Calculated properties

BaCa2I2Br4 in No. 5
functional: r²SCAN
mean electronic relative permittivity: 3.088
long-wavelength refractive index (mean over directions): 1.757